## CsRbHgTe (F-43m), neutral Rb-on-Cs antisite, 32-atom cell, from the pure elements
SevenNet-l3i5 (machine-learned potential) results
formation energy: 0.02 eV

## LuSbO4 (P4/nbm)
PBEsol results
mean electronic relative permittivity: 4.973
long-wavelength refractive index (mean over directions): 2.230

## Mn1 Ni1 S1 Te1 (R3m, rhombohedral)
HSE06 results
remark: doubtful
largest spin moment on one atom: 4.318 μB

## Se4 Ta2 Te2 W1 (P3m1, trigonal), neutral boron at an interstitial site, calculated in a cell of 36 atoms
r2SCAN+rVV10 results
largest shift of a host atom: 0.255 Å